Formula & Space group & Method & Extinction coefficient κ of the film at a wavelength of 248 nm & Thin-film refractive index (n) at λ = 248 nm \\
\hline
Ni$_6$ZrSi$_6$ & P6/mmm & r2SCAN, with independent particles & 2.51 & 2.90 \\
Ga$_3$PdCa$_2$ & Cm & r2SCAN, with independent particles & 2.01 & 1.35 \\
BiCa$_2$O$_4$ & Pbam & r2SCAN, with independent particles & 0.61 & 2.43 \\
NbPbO$_3$ & Imma & r2SCAN, with independent particles & 1.26 & 3.23 \\
1T-ZrSe2 & P-3m1 & r2SCAN with the gap of HSE06, with independent particles & 1.51 & 3.09 \\
ZnPt$_3$Sr$_3$ & Cmcm & r2SCAN, with independent particles & 1.94 & 1.46 \\
Mn$_3$Ni$_2$O$_8$ & Pmn2$_1$ & r2SCAN+U with the gap of HSE06, with independent particles & 1.41 & 2.90 \\
BeB$_2$C$_2$ & Pmmn & r2SCAN with the gap of HSE06, with independent particles & 1.71 & 2.83 \\
LuVO3 & Pnma & r2SCAN+U with the gap of HSE06, with independent particles & 0.20 & 2.45 \\
CaFe2O4-type Ti$_2$NaO$_4$ & - & r2SCAN, with independent particles & 1.20 & 2.66 \\
CuAu-type BiNa & - & r2SCAN, with independent particles & 1.77 & 1.15 \\
MgHfBr6 & R3 & r2SCAN+U with the gap of HSE06, with independent particles & 0.98 & 2.44 \\